When the gas-phase dissociative electron attachment e⁻ + S3 → S2 + S⁻ (parent molecule: trisulfur) is calculated with r2SCAN-D4//ωB97X-D3(BJ) (remark: not checked against measurements), the thermochemical threshold E_th(0 K) is 0.53 eV.
We ran LAK on r2SCAN geometries on a Ga atom (bonded to 4 O at 1.82 to 1.89 Å) in amorphous InGaZnO4 with a low mass density of 5.24 g cm⁻³ (defect-free, quenched sample 1) (remark: such values missed their lab check; a learned potential made the glass) and found that its C_Q(⁷¹Ga) is 16.3 MHz.
We ran r2SCAN+rVV10//rev-vdW-DF2 on the reaction 3 Ir(EtCp)(cod)(g) + 5 SiH4(g) → Ir3Si5(s) + 3 cyclo[C(CHCH3)CHCHCHCH](g) + 3 CHCCCH(g) + 6 C2H2(g) + 41/2 H2(g) (cod: 1,5-cyclooctadiene) (remark: this method missed its lab check, putting depositions too far uphill) and found that its ZPE-uncorrected reaction energy (electronic energies only) is 28.69 eV, its Gibbs free energy of reaction at 200 °C and 1 bar partial pressure of each gas is 7.92 eV, its Gibbs free energy of reaction at 300 °C and 1 bar partial pressure of each gas is 4.33 eV and its Gibbs free energy of reaction at 400 °C and 1 bar partial pressure of each gas is 0.67 eV.
We ran r2SCAN on HSE06 geometries on substitutional manganese (Mn_Si) in diamond cubic silicon (charge 0, spin 3/2, about C3v symmetry, nucleus: Mn with 4 Si at 2.42 to 2.48 Å, part of the defect and with the most spin) (remark: transition-metal guests' couplings missed their lab check; may be spin-contaminated; the orbital term is left out, and may be large) and found that its isotropic part of the manganese-55 hyperfine interaction is 30.7 MHz and its A_aniso(⁵⁵Mn) (A∥ = A_iso + 2A_aniso) is 15.2 MHz.
When the VF + O channel of gas-phase VOF dissociation is calculated with PBE0-D3(BJ)//ωB97X-D3(BJ) (remark: not checked against measurements), the bond strength (BDE, 0 K) is 6.14 eV.
We ran DFT (r2SCAN) on SiC (P63mc) (4H polytype, in shear on (10-10) along [-12-10], other stresses relaxed) and found that its E_strain at shear strain γ = 21% is 267.8 meV atom⁻¹, its E_strain at shear strain γ = 24.5% is 350.5 meV atom⁻¹, its E_strain at shear strain γ = 28% is 437.4 meV atom⁻¹, its E_strain at shear strain γ = 31.5% is 525.1 meV atom⁻¹ and its E_strain at shear strain γ = 35% is 611.1 meV atom⁻¹.
We ran r2SCAN+rVV10 on MoCl5 adsorbed on amorphous SiO2 surface bearing 4.1 OH groups per nm² (1.45 nm² cell) (remark: one patch of a glass that a learned potential made; the slab has a lower form) and found that its shift in the slab cell's dipole moment caused by adsorption (positive end towards vacuum counted as positive) is -0.06 e Å, its ΔE_ZPE of adsorption is 0.01 eV and its entropy of adsorption in the harmonic approximation at 250 °C and 1 bar is -191 J/(mol K).
When Pd on Hf's site in monoclinic HfO2 (P21/c) (net spin 0 μB at charge -2 and 1 μB at charge -3) is calculated with DD-r2SCAN (remark: such values missed their lab check), the reorganisation energy λ for q = -2, starting at the q = -3 equilibrium geometry is 1.39 eV, the dimensionless Huang–Rhys coupling constant S for the defect relaxing in charge state -2 from its charge -3 geometry is 27, the ħΩ (charge -2, -2/-3 configuration coordinate) is 46 meV, the reorganisation energy λ for q = -3, starting at the q = -2 equilibrium geometry is 1.37 eV, the dimensionless Huang–Rhys coupling constant S for the defect relaxing in charge state -3 from its charge -2 geometry is 30 and the ħΩ (charge -3, -2/-3 configuration coordinate) is 41 meV.
We ran r2SCAN+rVV10 on a 4-layer stack of WSe2 in AbA BcB CaC BcB stacking (sites lettered from the bottom, anions in capitals) and found that its out-of-plane distance between the interfacial atomic planes of layers 1 and 2 from the bottom is 3.281 Å, its out-of-plane distance between the interfacial atomic planes of layers 2 and 3 from the bottom is 3.274 Å and its out-of-plane distance between the interfacial atomic planes of layers 3 and 4 from the bottom is 3.279 Å.
When bare β-Si3N4(0001) is calculated with HSE06//r2SCAN+rVV10 (remark: the surface is metastable, as it has a lower form; a thin slab's edges, which may be those of its other face), the valence-band maximum (VBM) referenced to the vacuum level is -6.75 eV and the conduction-band minimum (CBM) referenced to vacuum is -3.03 eV.
We ran ωB97M-V//PBE0-D3(BJ) on the gas-phase reaction SiH3(NiPr2) + HF → SiH2F(NiPr2) + H2 (remark: not checked against measurements; the barrier from the reactants' complex may be much higher) and found that its enthalpy of activation, ΔH‡, at T = 298 K for a single step, with separated reactants as the zero of enthalpy is 98.2 kJ/mol, its ΔG‡ (298 K, 1 bar), one step, relative to separated reactants is 144 kJ/mol, its ΔG‡ (500 K, 1 bar), one step, relative to separated reactants is 175 kJ/mol and its ΔG‡ (700 K, 1 bar), one step, relative to separated reactants is 207 kJ/mol.
We ran HSE06 + transition-state theory with r2SCAN prefactors on hydrogen interstitial defect in amorphous In-Ga-Zn oxide of metal composition In:Ga:Zn = 2:3:1 (mean over samples) (remark: a learned potential made the glass; the activation energy is too high, to judge by measurements) and found that its log10 D (cm²/s) at 100 °C, E_F at the CBM, with trapping in charge state -1 is -19.4, its log10 D (cm²/s) at 200 °C, E_F at the CBM, with trapping in charge state -1 is -15.7, its log10 D (cm²/s) at 300 °C, E_F at the CBM, with trapping in charge state -1 is -13.2 and its log10 D (cm²/s) at 400 °C, E_F at the CBM, with trapping in charge state -1 is -11.5.
When SiH2Cl2 + Si2H6 → SiH3SiH2Cl + SiH3Cl (silylation, gas phase) is calculated with PW6B95-D3(BJ)//ωB97X-D3(BJ) (remark: not checked against measurements), the 298 K reaction enthalpy is 8.4 kJ/mol.
We ran HSE06 on r2SCAN geometries on the recoil ejection of F from the surface of Si0.5Ge0.5(100)-(2×1), with one H on each dimer atom, then modified (H replaced by F: 1.6 per nm²) (kick along the outward normal to the F atom, which has 1 F-Si bond to the surface and is outermost, 1.22 nm² cell at 0 K) (remark: not checked against measurements) and found that its E_removal (neutral F to infinite separation, unrelaxed) is 5.74 eV.
When a single Pd adatom on the Ag(111) surface is calculated with DFT (PBEsol) (remark: the same calculation in r2SCAN+rVV10 missed its lab check on barriers), the adatom migration barrier for hopping in the most favourable direction is 0.061 eV.
We ran ωB97X-D3(BJ) on gaseous Si(O)Me⁻ (singlet, anion of: methyloxosilicon) and found that its r(Si-O) is 1.564 Å, its r(Si-C) is 1.968 Å and its angle C-Si-O is 107 deg.
We ran RPBE//rev-vdW-DF2 on SiF2CH3(ads) on Mo(110) (remark: the same calculation in rev-vdW-DF2 missed its lab check) and found that its energy of formation from CH4(g), SiH4(g), HF(g) and H2(g) is -2.53 eV.
When the gas-phase reaction InMe2(OSiMe3) → InMe2 + OSiMe3 is calculated with CCSD(T)//PBE0-D3(BJ) (remark: not checked against measurements), the bond dissociation enthalpy at 298 K is 421.3 kJ/mol.
When cyclo[C(CH2CH3)CH2CH2CH2CHCH]* + * → cyclo[C(CH2CH3)CH2CH2CHCHCH]* + H* over Ru(0001) is calculated with rev-vdW-DF2, the C-H bond length in the transition state (breaking bond) is 1.43 Å, the rigid-slab imaginary frequency at the first-order saddle point, given as a positive number is 705 cm⁻¹, the net charge on the adsorbate at the saddle point (Bader partitioning) is -0.29 e and the ZPE difference between transition state and initial state is -0.10 eV.
When the gas-phase reaction As(OiPr)3 + H2O → As(OH)(OiPr)2 + iPrOH is calculated with ωB97M-V//PBE0-D3(BJ) (remark: not checked against measurements; the barrier from the reactants' complex may be much higher), the enthalpy of activation, ΔH‡, at T = 298 K for a single step, with separated reactants as the zero of enthalpy is 95.0 kJ/mol, the ΔG‡ (298 K, 1 bar), one step, relative to separated reactants is 144 kJ/mol, the ΔG‡ (500 K, 1 bar), one step, relative to separated reactants is 178 kJ/mol and the ΔG‡ (700 K, 1 bar), one step, relative to separated reactants is 211 kJ/mol.
We ran DFT (r2SCAN) on a zirconium-for-gallium substitution (Zr_Ga) in Al7GaN8 (Cm, No. 8) (an ordered alloy) and found that its shortest Zr–N bond length, q = +1 is 2.05 Å and its Zr displacement from the ideal lattice site, charge state +1 is 0.07 Å.
We ran LAK on r2SCAN geometries on ZnO (P63mc) with F on 1.39% of the O sites (5.9×10²⁰ cm⁻³) (periodic array of neutral dopants, at the undoped r2SCAN lattice, no spin-orbit coupling) (remark: the same calculation in HSE06 missed its lab check) and found that its cc component of the optical mass tensor for undoped host bands rigidly filled to the same electron density is 0.389 mₑ and its free-carrier optical mass for light polarized perpendicular to c (rigid-band host, equal electron concentration) is 0.403 mₑ.
We ran r2SCAN + a Boltzmann size-effect model on ZrIr (Cmcm) (averaged over orientations, single crystal with fully diffuse surfaces) (remark: not checked against measurements; its bulk resistivity comes from a calculation that missed its lab check) and found that its ρ(295 K) of a square wire, w = h = 5 nm is 78.8 micro-ohm cm, its ρ(295 K) of a square wire, w = h = 10 nm is 50.0 micro-ohm cm, its ρ(295 K) of a square wire, w = h = 20 nm is 35.3 micro-ohm cm and its ρ(295 K) of a square wire, w = h = 50 nm is 26.5 micro-ohm cm.
We ran optB88-vdW//rev-vdW-DF2 on HN(CH3)2 adsorbed on HfN(100) exposing both Hf and N atoms (remark: the same calculation in rev-vdW-DF2 missed its lab check on binding energies; the program warned about an electronic state) and found that its adsorption free energy in the harmonic approximation at 200 °C and 10 Pa is -0.02 eV, its adsorption free energy in the harmonic approximation at 300 °C and 10 Pa is 0.23 eV and its adsorption free energy in the harmonic approximation at 400 °C and 10 Pa is 0.48 eV.
We ran r2SCAN+rVV10 on (Al, Sb) co-doped rutile TiO2 with 1 Al and 1 Sb on Ti sites in 8 formula units (lowest arrangement found, stress-free, space group Imm2, the ideal rutile cell's axes a ≤ b) (remark: not checked against measurements; functionals disagree on whether it's polar; undoped rutile TiO2 comes out much too soft; includes local shifts around the defects) and found that its polar displacement parallel to a averaged over titanium sites is 0.000 Å, its average b-axis polar displacement of titanium atoms is 0.000 Å, its mean polar off-centring of titanium along the c axis is 0.045 Å and its ionic polarization calculated from formal charges is 5.9 μC/cm².
We ran r2SCAN+rVV10 on an unsupported GaN(100) film (NaCl structure, Fm-3m, 9 cation layers) (bare) (remark: not checked against measurements) and found that its mean d(M–N_5c) at the surface is 2.11 Å and its Bader partial charge averaged over surface nitrogen atoms bridging 5 cations is -1.65 e.
We ran DFT (r2SCAN) on wurtzite AlN with In on 16.7% of the cation sites ((0001) film at -1% biaxial strain, one quasi-random Al40In8N48 cell) (remark: not checked against measurements) and found that its piezoelectrically stiffened longitudinal sound velocity along the c axis is 9.76 km/s.
When an In atom (bonded to 6 O; 2.57 Å from the defect) at interstitial H (charge +1; as a hydroxyl; nearest metals In at 2.5 Å, In at 2.6 Å, In at 2.9 Å, In at 3.1 Å and In at 3.3 Å) in a-In2O3 is calculated with DFT (r2SCAN) (remark: not checked against measurements; a learned potential made the glass; the structure isn't a minimum in HSE06; without the cell's charged background, about 0.2 eV higher per unit of positive charge; with the core hole its sign may differ), the ΔE_B(In 1s, initial state) with respect to the pristine-film In average is 0.02 eV and the In 1s binding energy shift in the initial-state approximation, relative to the same atom without the defect is 0.22 eV.
When VO2(C4H6O6)(H2O)3⁺ (aq) (distorted octahedral, singlet, ligand bound by 1 carboxyl O, protonated at alcohol O ×2 and carboxyl O ×2; ligand, in any protonation state: L-tartrate) is calculated with B3LYP-D4/C-PCM with no outer waters, the V–O(carboxyl) bond length is 2.311 Å, the shortest bond length from V to oxo is 1.600 Å, the longest bond length from V to oxo is 1.605 Å, the min. V–water bond length is 2.029 Å and the max. vanadium–water bond length r(V–O_w) is 2.235 Å.
When the reaction Y* + 3 F* + 3 HNMe2(g) → Y vacancy + Y(NMe2)3(g) + 3 HF(g) at a top Y atom (originally bonded to 8 F) on YF3(010) surface (1.66 nm² cell) is calculated with r2SCAN+rVV10 (remark: this method missed its lab check on which materials etch), the overall reaction energy, normalized per atom removed is 10.93 eV.
When a vacancy on the oxygen sublattice neighboring a vacancy on the oxygen sublattice (V_O–V_O) in corundum (alumina) (in its lowest form at each charge) is calculated with hybrid DFT (HSE06) (remark: the supercell may bias an open shell's anisotropy; not checked against measurements), the P_min (q = +1, E_F at VBM), lowest principal value of the elastic dipole tensor P_ij (P > 0 for expansion) is -5.4 eV, the intermediate principal component of the defect elastic dipole in charge state +1, Fermi energy at the valence-band maximum, positive for a defect that expands the host is -1.8 eV and the elastic dipole tensor, max. principal value (q = +1, E_F at VBM, > 0 for expansion) is 6.5 eV.
We ran r2SCAN+rVV10 on N2 on suspended monolayer hexagonal BN (coverage 0.74 per nm², intact) and found that its E_def,surf is 0.00 eV, its E(adsorbate in adsorbed geometry) − E(relaxed free adsorbate) is 0.00 eV, its interaction energy between the deformed adsorbate and the deformed surface is -0.11 eV, its nonlocal dispersion contribution to the adsorption energy is -0.07 eV, its change in zero-point energy upon adsorption is 0.01 eV and its highest harmonic vibrational frequency of the adsorbate is 2423 cm⁻¹.